Calculated properties

Crystal & Space group & System & Theory & Remark & Result \\
\hline
BaCa$_{3}$Pd & - & thin (10$\bar{1}$0)-oriented layer, thickness t ≈ 14 Å (ordered-cell indices) & DFT (r2SCAN) & - & DOS within ~0.2 eV of E$_{F}$ 0.881 states/eV per atom \\
(100)-oriented Zr$_{4}$RhGa surface & No. 97 & thickness t = 6.6 Å & DFT (r2SCAN) & - & average distance from each atom to its closest neighbor 2.667 angstrom; geometric slab thickness excluding atomic radii 4.779 angstrom; minimum atomic pair distance r$_{min}$ 2.543 angstrom \\
Ta$_{6}$CoC$_{3}$S$_{6}$ & No. 12 & neutral missing Ta atom (6-fold site), vs. pure elements, 32 atoms/cell & DFT (PBEsol) & - & formation energy E$_{f}$ 4.42 eV \\
Y$_{2}$Co$_{3}$Ge & No. 166 & - & r2SCAN+SOC & - & DOS within ~0.4 eV of E$_{F}$ 1.044 states/eV per atom \\
Zn3N2 & Ia-3 & Li substituting for Zn, 1 in 24 & DFT (r2SCAN) & - & a-axis length 9.693 angstrom; ⟨d$_{NN}$⟩ (dopant site, 4-fold coordination) 2.133 angstrom; ΔV$_{atom}$/V$_{atom}$ -0.715 % \\
IrPt & R-3m & (10-11) surface, 7.1 Å film & DFT (PBEsol) & - & DOS within ~0.2 eV of E$_{F}$ 1.468 states/eV per atom \\
HfPdNiAl & No. 186 & - & DFT (r2SCAN) & - & a-axis length 4.160 angstrom; lattice parameter c 8.298 angstrom; ρ 9.896 g/cm^3; average distance from each atom to its closest neighbor 2.562 angstrom; minimum atomic pair distance r$_{min}$ 2.472 angstrom \\
(001)-oriented Pb$_{5}$SSe$_{4}$ surface & No. 87 & thickness t = 12.1 Å & N12 & - & electron affinity (EA) 3.01 eV \\
Y$_{5}$NiPb$_{3}$ & No. 193 & - & DFT (r2SCAN) & - & a-axis length 9.130 angstrom; lattice parameter c 6.720 angstrom \\
Pt$_{2}$S$_{3}$Se & No. 10 & - & HSE06+D3 & - & average interlayer spacing 5.229 angstrom \\
(110)-oriented WPt$_{2}$Cu surface & No. 123 & thickness t = 5.9 Å & PET-MAD-S 1.6 (machine-learned potential) & - & surface energy 2.62 J/m² \\
(110)-oriented TaNiAl$_{2}$ surface & No. 123 & thickness t = 4.0 Å & TASK & doubtful & E$_{vac}$ − E$_{F}$ 4.13 eV \\
La$_{4}$As$_{2}$SbBi & No. 10 & neutral H at an interstitial site, 32-site supercell & hybrid DFT (HSE06) & doubtful: the average over energy may be far from the value at the Fermi level itself, and can even change the other way & DOS within ~0.4 eV of E$_{F}$ 0.254 states/eV per atom \\
PtCu & No. 26 & Au substituting for Pt (next to 9 Cu and 3 Pt), 1 out of 12 & DFT (r2SCAN) & - & DOS within ~0.4 eV of E$_{F}$ 0.621 states/eV per atom \\
(100)-oriented Hf$_{2}$PdGe$_{2}$ surface & No. 127 & thickness t = 6.5 Å & DFT (PBEsol) & - & E$_{vac}$ − E$_{F}$ 3.77 eV \\
Ba3CrN3 & P63/m & (0001) surface, 10.8 Å film & DFT (r2SCAN) & - & electron affinity (EA) 1.84 eV \\
(101)-oriented Sc$_{2}$Rh$_{4}$Pt$_{2}$B surface & No. 139 & thickness t = 9.2 Å & DFT (PBEsol) & - & E$_{vac}$ − E$_{F}$ 4.95 eV \\
BaMg$_{4}$Ge$_{2}$Si & No. 123 & neutral missing Si atom, 32-site supercell & DFT-LDA & - & DOS within ~0.4 eV of E$_{F}$ 0.275 states/eV per atom \\
Ba2TaO4 & I4/mmm & (001) surface, 6.6 Å film & DFT (PBEsol) & - & surface energy 0.45 J/m² \\
(110)-oriented CoPtNi$_{2}$Al$_{2}$ surface & No. 99 & thickness t = 4.0 Å & SOGGA & doubtful: it includes the strain energy of another functional's geometry & surface energy 2.11 J/m² \\
(0001)-oriented Mg$_{3}$Au$_{2}$Ag$_{2}$ surface & No. 166 & thickness t = 13.4 Å & DFT (PBEsol) & - & surface energy 1.05 J/m² \\
Mg$_{2}$Y$_{3}$Al & No. 164 & Au substituting for Mg, 1 out of 12 & DFT (PBEsol) & - & ΔE$_{sub}$ -1.39 eV \\
6R-TaS$_{2}$ & - & Ti substituting for Ta (site 1 of 2), 1 out of 8 & PET-OMat-S (machine-learned potential) & doubtful: it includes the strain energy of another functional's geometry & ΔE$_{sub}$ -0.89 eV \\
Zr$_{2}$Sc$_{16}$As$_{6}$P$_{9}$S$_{3}$ & No. 1 & two dopants in close proximity & vdW-DF-cx & doubtful: it includes the strain energy of another functional's geometry & defect–defect interaction energy (negative if attractive) -0.196 eV \\
MoTe2 & P-6m2 & - & revTPSS & - & direction-averaged hole mass m$_{h}$ (harmonic mean) 0.878 m_0 \\
CuGaAl & P4/nmm & (100) surface, 22.4 Å film & DFT (r2SCAN) & - & surface energy 1.29 J/m² \\
CdZn2O3 & Cmc21 & - & SCAN+rVV10 & - & direction-averaged hole mass m$_{h}$ (harmonic mean) 0.365 m_0 \\
Os$_{2}$AlInO$_{8}$ & No. 2 & - & DFT (PBEsol) & doubtful & E$_{f}$ -1.54 eV per atom \\
ScTi2Pt9 & P4/mmm & neutral B interstitial, 24-atom cell, from the pure elements & BEEF-vdW & - & formation energy E$_{f}$ 0.89 eV \\
In$_{3}$GaSe$_{3}$S & No. 26 & 2D sheet, 2-layer & HSE06+D3 & - & theoretical lowest direct bandgap 2.031 eV \\
Tl$_{2}$HSBr & - & thin (100)-oriented layer, about 12 Å thick, orientation given in the ordered crystal's axes, with cesium in place of the outermost thallium & HSEsol & - & ionisation energy 4.62 eV \\
TaMn$_{5}$Al$_{4}$ & No. 123 & - & DFT (PBEsol) & without LO-TO splitting & highest phonon wavenumber at q = 0 (without LO–TO splitting) 338 1/cm \\